A slab model of the (110) surface of SnPd2Hf (thickness ≈ 9 Å, Ti substituted for the outermost Hf) was studied in HSEsol, where its electron work function equals 4.41 eV.
The (100) surface of LaMnRuP2 (I-4m2) (10.0 Å film) was studied in DFT-LDA, where its electron work function equals 4.24 eV.
The (001) surface of ZrNbSb (I4/mmm) (22.3 Å film) was studied in DFT (PBEsol), where its electron work function equals 3.44 eV.
A (110)-oriented surface of ScY4Se4 (I4/m) (18.5 Å slab) was studied in DFT (PBEsol), where its electron work function equals 3.10 eV.
Within DFT (PBEsol), a (001) film of La4GeSb (about 9 Å thick (on the ordered crystal's own axes), with P for the outermost Sb) is found to have an electron work function of 3.17 eV.
Within r2SCAN+SOC, a (110)-oriented surface of Mo3Nb2Ta (P4/mmm) (6.8 Å slab) is found to have an electron work function of 4.65 eV.
Within DFT (PBEsol), the (11-20) surface of La2AuZnSi2 (P-6m2) (6.4 Å film) is found to have an electron work function of 3.80 eV.
Within r2SCAN+SOC, a (0001)-oriented surface of iridium (Ir) (R-3m) (13.3 Å slab) is found to have an electron work function of 5.50 eV. When Ir (Fm-3m) is measured, the work function is 5.27 eV (thermionic).